Computed values

compound, space group, method, result
sodium rhodium plutonium sulfide Na₃Rh₂PuS₆, "C2/m, no. 12", DFT-r2SCAN, volume 19.2 Å³/atom
potassium copper hafnium selenide K₂Cu₂HfSe₄, "C2/m, no. 12", DFT-r2SCAN, Cu–Se nearest-neighbor distance 2.44 angstrom; Hf–Se nearest-neighbor distance 2.70 angstrom; K–Se nearest-neighbor distance 3.25 angstrom
Y2RuSi2, C2/m, DFT-r2SCAN, net magnetic moment μ 0.05 Bohr magnetons per atom
Y₄CuAl intermetallic, "C2/c, no. 15", DFT-r2SCAN, net magnetic moment μ 0.23 Bohr magnetons per atom